Computed values

Compound; Symmetry; Case; Theory; Energy of substitution [eV]
In2Ga3AlN6; Cm; Ge substituting for In (site 2 of 2), 1 in 6; PET-OMAD-S (machine-learned potential); -0.69